Calculated properties

## a-GaZnO (Ga:Zn = 1:1), hydroxyl's O at an O vacancy holding two H (charge +2)
LAK on r2SCAN geometries results
remark: such values missed their lab check; a learned potential made the glass; some sites include a lasting rearrangement of the glass
average absolute ¹⁷O quadrupole coupling constant C_Q for 8 sites: 6.42 MHz
smallest absolute ¹⁷O quadrupole coupling constant C_Q among 8 sites: 4.92 MHz
max abs(C_Q) of ¹⁷O over 8 sites: 7.26 MHz
variability (1 SD) in the magnitude of the ¹⁷O QCC (C_Q) across 8 sites: 0.81 MHz
¹⁷O NQCC magnitude abs(C_Q), averaged over the 3 sites where it is bonded to 2 Ga: 7.13 MHz
¹⁷O NQCC magnitude abs(C_Q), averaged over the 3 sites where it is bonded to 3 Zn: 5.61 MHz

## amorphous In-Ga-Zn oxide (In:Ga:Zn = 2:1:3), O atom (of those within 4 Å) whose 1s level changes most at an O vacancy holding two H (charge 0)
HSE06 on r2SCAN geometries results
remark: such values missed their lab check; a learned potential made the glass
average absolute ¹⁷O quadrupole coupling constant C_Q for 7 sites: 3.18 MHz
smallest absolute ¹⁷O quadrupole coupling constant C_Q among 7 sites: 1.31 MHz
max abs(C_Q) of ¹⁷O over 7 sites: 4.49 MHz
variability (1 SD) in the magnitude of the ¹⁷O QCC (C_Q) across 7 sites: 1.05 MHz

## amorphous phase of In-Ga-Zn-O with 3:1:2 cation stoichiometry, O atom (of those within 4 Å) whose 1s level changes most at an O vacancy holding one H (charge -1; with two electrons trapped on metals)
LAK on r2SCAN geometries results
remark: such values missed their lab check; a learned potential made the glass; most sites may ionize in a larger cell; some sites aren't minima in HSE06; some sites include a lasting rearrangement of the glass; most sites are probably less stable than at charge +1
mean absolute nuclear quadrupole coupling constant C_Q of oxygen-17 across the 3 sites bonded to 2 indium and 1 zinc neighbours: 4.52 MHz

## amorphous InGaZnO4 of low density (5.24 g/cm³), hydroxyl's O at interstitial H (charge +1)
HSE06 on r2SCAN geometries results
remark: such values missed their lab check; a learned potential made the glass; some sites aren't minima in HSE06; some sites include a lasting rearrangement of the glass
average absolute ¹⁷O quadrupole coupling constant C_Q for 36 sites: 6.38 MHz
smallest absolute ¹⁷O quadrupole coupling constant C_Q among 36 sites: 4.94 MHz
max abs(C_Q) of ¹⁷O over 36 sites: 7.75 MHz
variability (1 SD) in the magnitude of the ¹⁷O QCC (C_Q) across 36 sites: 0.76 MHz

## amorphous phase of In-Ga-Zn-O with 10:1:1 cation stoichiometry, hydroxyl's O at interstitial H (charge +1)
LAK on r2SCAN geometries results
remark: such values missed their lab check; a learned potential made the glass; some sites aren't minima in HSE06; some sites include a lasting rearrangement of the glass
¹⁷O NQCC magnitude abs(C_Q), averaged over the 13 sites where it is bonded to 3 In: 5.60 MHz

## a-InZnO (In:Zn = 2:1), O atom (of those within 4 Å) whose 1s level changes most at an O vacancy holding one H (charge -1; with two electrons trapped on metals)
DFT-r2SCAN results
remark: such values missed their lab check; a learned potential made the glass; most sites may ionize in a larger cell; some sites aren't minima in HSE06; some sites include a lasting rearrangement of the glass; most sites are probably less stable than at charge +1
average absolute ¹⁷O quadrupole coupling constant C_Q for 22 sites: 3.27 MHz
smallest absolute ¹⁷O quadrupole coupling constant C_Q among 22 sites: 1.20 MHz
max abs(C_Q) of ¹⁷O over 22 sites: 5.29 MHz
variability (1 SD) in the magnitude of the ¹⁷O QCC (C_Q) across 22 sites: 1.24 MHz
mean absolute nuclear quadrupole coupling constant C_Q of oxygen-17 across the 4 sites bonded to 2 indium and 1 zinc neighbours: 4.21 MHz
¹⁷O NQCC magnitude abs(C_Q), averaged over the 6 sites where it is bonded to 3 In: 4.28 MHz

## amorphous In-Ga-Zn oxide (In:Ga:Zn = 2:1:2), O atom (of those within 4 Å) whose 1s level changes most at an O vacancy holding one H (charge -1; with two electrons trapped on metals)
HSE06 on r2SCAN geometries results
remark: such values missed their lab check; a learned potential made the glass; most sites may ionize in a larger cell; some sites aren't minima in HSE06; some sites include a lasting rearrangement of the glass; most sites are probably less stable than at charge +1
mean absolute nuclear quadrupole coupling constant C_Q of oxygen-17 across the 3 sites bonded to 1 indium and 2 zinc neighbours: 3.67 MHz
mean absolute nuclear quadrupole coupling constant C_Q of oxygen-17 across the 3 sites bonded to 1 indium and 3 zinc neighbours: 3.12 MHz

## amorphous In-Ga-Zn oxide (In:Ga:Zn = 1:2:1), O atom (of those within 4 Å) whose 1s level changes most at an O vacancy holding one H (charge +1)
HSE06 on r2SCAN geometries results
remark: such values missed their lab check; a learned potential made the glass; some sites include a lasting rearrangement of the glass
average absolute ¹⁷O quadrupole coupling constant C_Q for 24 sites: 4.70 MHz
smallest absolute ¹⁷O quadrupole coupling constant C_Q among 24 sites: 1.72 MHz
max abs(C_Q) of ¹⁷O over 24 sites: 7.05 MHz
variability (1 SD) in the magnitude of the ¹⁷O QCC (C_Q) across 24 sites: 1.68 MHz
mean absolute nuclear quadrupole coupling constant C_Q of oxygen-17 across the 5 sites bonded to 2 gallium and 1 zinc neighbours: 5.62 MHz
mean absolute nuclear quadrupole coupling constant C_Q of oxygen-17 across the 3 sites bonded to 2 indium and 1 gallium neighbours: 5.81 MHz

## a-InGaO (In:Ga = 2:1), hydroxyl's O at interstitial H (charge +1)
LAK on r2SCAN geometries results
remark: such values missed their lab check; a learned potential made the glass; some sites include a lasting rearrangement of the glass
¹⁷O NQCC magnitude abs(C_Q), averaged over the 11 sites where it is bonded to 3 In: 4.82 MHz
mean absolute nuclear quadrupole coupling constant C_Q of oxygen-17 across the 3 sites bonded to 1 indium and 1 gallium neighbours: 6.04 MHz
mean absolute nuclear quadrupole coupling constant C_Q of oxygen-17 across the 7 sites bonded to 1 indium and 2 gallium neighbours: 4.72 MHz

## amorphous In-Zn oxide (In:Zn = 1:1), O atom (of those within 4 Å) whose 1s level changes most at an O vacancy holding one H (charge -1; with two electrons trapped on metals)
LAK on r2SCAN geometries results
remark: such values missed their lab check; a learned potential made the glass; most sites may ionize in a larger cell; some sites aren't minima in HSE06; most sites are probably less stable than at charge +1
average absolute ¹⁷O quadrupole coupling constant C_Q for 18 sites: 2.86 MHz
smallest absolute ¹⁷O quadrupole coupling constant C_Q among 18 sites: 1.77 MHz
max abs(C_Q) of ¹⁷O over 18 sites: 4.46 MHz
variability (1 SD) in the magnitude of the ¹⁷O QCC (C_Q) across 18 sites: 0.69 MHz
mean absolute nuclear quadrupole coupling constant C_Q of oxygen-17 across the 8 sites bonded to 2 indium and 2 zinc neighbours: 2.72 MHz
mean absolute nuclear quadrupole coupling constant C_Q of oxygen-17 across the 3 sites bonded to 3 indium and 1 zinc neighbours: 2.51 MHz

## amorphous phase of In-Ga-Zn-O with 5:1:3 cation stoichiometry, O atom (of those within 4 Å) whose 1s level changes most at an O vacancy (charge 0)
LAK on r2SCAN geometries results
remark: such values missed their lab check; a learned potential made the glass; some sites may ionize in a larger cell; some sites aren't minima in HSE06
average absolute ¹⁷O quadrupole coupling constant C_Q for 21 sites: 3.87 MHz
smallest absolute ¹⁷O quadrupole coupling constant C_Q among 21 sites: 1.77 MHz
max abs(C_Q) of ¹⁷O over 21 sites: 5.84 MHz
variability (1 SD) in the magnitude of the ¹⁷O QCC (C_Q) across 21 sites: 1.12 MHz
mean absolute nuclear quadrupole coupling constant C_Q of oxygen-17 across the 6 sites bonded to 2 indium and 1 gallium neighbours: 4.54 MHz
mean absolute nuclear quadrupole coupling constant C_Q of oxygen-17 across the 5 sites bonded to 3 indium and 1 zinc neighbours: 3.34 MHz

## a-InZnO (In:Zn = 1:2), O atom (of those within 4 Å) whose 1s level changes most at an O vacancy holding one H (charge +1)
LAK on r2SCAN geometries results
remark: such values missed their lab check; a learned potential made the glass; some sites include a lasting rearrangement of the glass
average absolute ¹⁷O quadrupole coupling constant C_Q for 21 sites: 2.90 MHz
smallest absolute ¹⁷O quadrupole coupling constant C_Q among 21 sites: 1.18 MHz
max abs(C_Q) of ¹⁷O over 21 sites: 5.23 MHz
variability (1 SD) in the magnitude of the ¹⁷O QCC (C_Q) across 21 sites: 1.33 MHz
mean absolute nuclear quadrupole coupling constant C_Q of oxygen-17 across the 4 sites bonded to 2 indium and 1 zinc neighbours: 4.57 MHz
mean absolute nuclear quadrupole coupling constant C_Q of oxygen-17 across the 7 sites bonded to 2 indium and 2 zinc neighbours: 2.07 MHz